Task: estimate the OFR2 result for tetragonal Mg2NiAu4 [I4/mmm, tetragonal].
Answer: electronic density of states near the Fermi level (within about 0.4 eV) 0.314 states/eV per atom

Task: estimate the r²SCAN result for trigonal Zr3TaC2 [P-3m1, trigonal].
Answer: enthalpy of mixing ΔH_mix from the P-3m1 end members Ta2C and Zr2C 36.55 meV atom⁻¹